| compound | system | method | remark | ¹⁷O C_Q [MHz] |
|---|---|---|---|---|
| reduced-density amorphous InGaZnO4 (ρ = 5.53 g cm⁻³) | O atom (bonded to 1 In and 3 Zn; 2.94 Å from the defect) at an O vacancy holding two H (charge 0; as two H on metals; the missing O was bonded to 1 In, 1 Ga and 1 Zn; nearest metals Zn at 2.6 Å, In at 2.6 Å, Ga at 2.7 Å, Zn at 2.9 Å and Zn at 3.2 Å) | HSE06 on r²SCAN geometries | such values missed their lab check; a learned potential made the glass; the sign means little, as η is near 1 | 2.91 |